compound & case & theory & remark & quadrupole coupling C_Q of ⁶⁷Zn [MHz] \\
\hline
amorphous InGaZnO$_{4}$ cooled from the melt at 3 K/ps & Zn atom (bonded to 4 O and 1 H; to 4 O without the defect; 1.74 Å from the defect) at an O vacancy holding one H (charge +1; as H on metal; the missing O was bonded to 1 In, 1 Ga and 2 Zn; nearest metals Zn at 1.7 Å, Zn at 1.8 Å, Ga at 2.1 Å, In at 3.0 Å and Zn at 3.2 Å) & HSE06 on r2SCAN geometries & such values missed their lab check; a learned potential made the glass; includes a lasting rearrangement of the glass & 20.3 \\